DFT results

compound	symmetry	case	functional	result
Co2NiSi3	-	(11-20) slab, approx. thickness: 8 Å, orientation: {110} (parent cubic basis), substitution: Ir for outermost Co	HSE06	N(E) within ~0.2 eV of E_F 0.275 states/eV per atom
As2CuHf6	P-62m	-	r2SCAN+SOC	N(E) within ~0.2 eV of E_F 0.645 states/eV per atom
(010) AlNiW surface	Cmmm	t_film = 14.7 Å	r2SCAN+rVV10	N(E) within ~0.2 eV of E_F 0.851 states/eV per atom
(10-10) NiPdSn2 surface	P-3m1	t_film = 13.9 Å	vdW-DF3-opt1	N(E) within ~0.2 eV of E_F 0.534 states/eV per atom
(010) Hf6In5Sb surface	Cmmm	t_film = 6.6 Å	mBEEF	N(E) within ~0.2 eV of E_F 0.868 states/eV per atom
(110) Nb3Ti4 surface	I4/mmm	t_film = 9.2 Å	PBEsol	N(E) within ~0.2 eV of E_F 1.565 states/eV per atom
(001) Cu2Y3Zn4 surface	C2/m	t_film = 22.7 Å	r2SCAN+SOC	N(E) within ~0.2 eV of E_F 0.754 states/eV per atom
Hf4CuGa	P4/mcc	(101) surface, 6.1 Å film	r2SCAN+SOC	N(E) within ~0.2 eV of E_F 1.020 states/eV per atom
(110) Cu4Si surface	I4/m	t_film = 7.9 Å	rev-vdW-DF2	N(E) within ~0.2 eV of E_F 0.338 states/eV per atom
CrMo2N4Ru	P-3m1	-	PBEsol	N(E) within ~0.2 eV of E_F 0.679 states/eV per atom
MgAg3Ga3	R-3	(10-11) surface, 12.2 Å film	OFR2	N(E) within ~0.2 eV of E_F 0.336 states/eV per atom
(10-11) La2Pd6Sn surface	P-3m1	t_film = 11.6 Å	r2SCAN	N(E) within ~0.2 eV of E_F 0.521 states/eV per atom
(11-20) CoInNi2Sb surface	P-6m2	t_film = 8.2 Å	HSE06	N(E) within ~0.2 eV of E_F 0.283 states/eV per atom; degree of spin polarisation around E_F 35.53 %; largest atomic spin magnetic moment 1.863 μ_B
Hf2ZrCo3	P4/mmm	(110) surface, 6.6 Å film	HSE06	N(E) within ~0.2 eV of E_F 0.529 states/eV per atom; degree of spin polarisation around E_F -12.82 %; largest atomic spin magnetic moment 1.661 μ_B
(100) FO4Rb3 surface	I4/mmm	t_film = 4.0 Å	PBEsol	N(E) within ~0.2 eV of E_F 1.475 states/eV per atom
Au8Ge	I4/mmm	(110) surface, 18.5 Å film	LDA	N(E) within ~0.2 eV of E_F 0.349 states/eV per atom
(100) GaIrZr4 surface	I422	t_film = 13.2 Å	optB88-vdW	N(E) within ~0.2 eV of E_F 1.089 states/eV per atom
Hf3In2PdPt2Zn	Amm2	-	vdW-DF-cx	N(E) within ~0.2 eV of E_F 0.315 states/eV per atom
NbRuNiAl	F-43m	(110) surface, 4.3 Å film	PBEsol	N(E) within ~0.2 eV of E_F 1.070 states/eV per atom
(110) Ag4Ge2La3Sn2 surface	C2/m	t_film = 12.9 Å	HSEsol	N(E) within ~0.2 eV of E_F 0.440 states/eV per atom
(110) AuCuGa2La surface	P4/nmm	t_film = 6.5 Å	HSE06	N(E) within ~0.2 eV of E_F 0.682 states/eV per atom
(001) Mo3Ta2 surface	P4/mmm	t_film = 8.0 Å	r2SCAN+SOC	N(E) within ~0.2 eV of E_F 1.384 states/eV per atom
(100) CuO6Ru2 surface	P42/mnm	t_film = 6.7 Å	HSE06	N(E) within ~0.2 eV of E_F 0.287 states/eV per atom
(010) Al3NiY surface	Pnma	t_film = 6.0 Å	LDA	N(E) within ~0.2 eV of E_F 0.708 states/eV per atom